Simulation summary

When Pd₂Au₈Sn (space group C2/m, no. 12) is calculated with r2SCAN, the formation energy is -0.06 eV/atom. When Mo₄Co₃ (space group P6/mmm, no. 191) is calculated with r2SCAN, the formation energy is 0.12 eV/atom. We ran r2SCAN+rVV10 on KBiHgS₃ (space group P2₁/m, no. 11) and found that its formation energy is -0.65 eV/atom. When CaAgAu2Zn2 (space group P-3m1) is calculated with r2SCAN, the formation energy is -0.45 eV/atom. We ran r2SCAN+rVV10 on LiInTeS (space group Cc) and found that its formation energy is -0.92 eV/atom. We ran r2SCAN on Ca₂GaRuO₆ (space group P2₁/c, no. 14) and found that its formation energy is -2.31 eV/atom. We ran r2SCAN on K₅TcO₄Cl₂ (space group Amm2, no. 38) and found that its formation energy is -1.86 eV/atom. We ran r2SCAN on Y2Rh4InGe3 (space group P-4m2) and found that its formation energy is -0.84 eV/atom. When Ni₆Zn₅Ge (space group Cmmm, no. 65) is calculated with r2SCAN, the formation energy is -0.25 eV/atom. We ran r2SCAN+rVV10 on CaAgSb (space group P2₁/m, no. 11) and found that its formation energy is -0.80 eV/atom. When Au6InAl (space group C2/m) is calculated with r2SCAN, the formation energy is -0.15 eV/atom. When NiRu2 (space group Cmcm) is calculated with r2SCAN, the formation energy is 0.07 eV/atom. We ran r2SCAN on Mg₄RhGa (space group C2/c, no. 15) and found that its formation energy is -0.22 eV/atom. When TlBe₂WF₈ (space group R3̄, no. 148) is calculated with r2SCAN+U, the formation energy is -2.92 eV/atom. We ran r2SCAN on CrCoZn₂ (space group P4mm, no. 99) and found that its formation energy is 0.06 eV/atom. When Au2InBi2 (space group P63/mmc) is calculated with r2SCAN+rVV10, the formation energy is -0.02 eV/atom.